OH-terminated amorphous SiO₂ (4.1 OH nm⁻²), tricarbonyl(trimethylenemethane)ruthenium adsorbed on a full inhibitor layer of tris(dimethylamino)(methyl)silane (bound by SiMe(NMe2)3 + H* → SiC5H15N2* + C2H7N; 1.4 per nm²), 1.45 nm² of surface per supercell; transition-state theory on r2SCAN+rVV10 (remark: not checked against measurements; one patch of a glass that a learned potential made; the slab has a lower form; with estimated vibrations); Arrhenius E_des for intact molecular desorption at 250 °C: 0.52 eV; base-10 logarithm of the Arrhenius A factor for non-dissociative desorption in s⁻¹ at 250 °C: 17.6; log10(k_des/s⁻¹) for molecular desorption at 150 °C: 11.3; log10(k_des/s⁻¹) for molecular desorption at 250 °C: 12.5